| Crystal | Symmetry | Functional | Average Bader volume of Cu [Å3] | Average Bader volume of Au [Å3] | Average Bader volume of Ga [Å3] | Average Bader volume of Sb [Å3] |
|---|---|---|---|---|---|---|
| tetragonal Ga₂Au₇CuSb₂ | I4/mmm, #139 | r2SCAN meta-GGA | 11.8 | 21.6 | 17.7 | 24.7 |